crystal  case  functional  energy relative to the R3m phase [meV atom⁻¹]
2H-silicon carbide  started as wurtzite  PET-MAD-S 1.6 (machine-learned potential)  9.90